[LAK on r²SCAN geometries] amorphous InGaZnO4 (a-InGaZnO4), O atom (bonded to 2 Ga and 1 Zn at 1.84 to 1.95 Å), pristine, quenched model 6 (remark: such values missed their lab check; a learned potential made the glass): C_Q (e²qQ/h) of ¹⁷O = 3.50 MHz